Task: estimate the rSCAN result for TaTiCo<sub>6</sub> (I4mm).
Answer: average DOS within approximately ±0.2 eV of the Fermi level 0.601 states/eV per atom, spin polarisation of the electronic states near the Fermi level -59.05 % and maximum site-projected spin moment 1.641 μ_B